{"formula": "cubic Laves phase TiCo2", "xc": "LDA", "remark": "doubtful: it includes the strain energy of another functional's geometry", "energy of formation [eV/atom]": -0.35}
{"formula": "Ru2CoNiGe4", "sg": "Cm", "xc": "BEEF-vdW", "remark": "doubtful: it includes the strain energy of another functional's geometry", "energy of formation [eV/atom]": -0.15}
{"formula": "YRu2Ge2", "sg": "I4/mmm", "xc": "r2SCAN", "energy of formation [eV/atom]": -0.71}
{"formula": "TaMo2Si6", "sg": "C2/m", "xc": "HSE06", "remark": "doubtful: it includes the strain energy of another functional's geometry", "energy of formation [eV/atom]": -0.48}
{"formula": "Rh2Ag2Cu10TaAl", "sg": "Fmm2", "xc": "PET-OMAD-S (machine-learned potential)", "energy of formation [eV/atom]": 0.05}
{"formula": "ordered Mg0.5Zn0.5S", "sg": "Cm", "xc": "r2SCAN", "energy of formation [eV/atom]": -1.31}
{"formula": "SrIrZnSn", "sg": "R3m", "xc": "optB86b-vdW", "remark": "doubtful: it includes the strain energy of another functional's geometry", "energy of formation [eV/atom]": -0.40}
{"formula": "Pd7Sn7Pb", "sg": "Pm", "xc": "PBEsol", "energy of formation [eV/atom]": -0.48}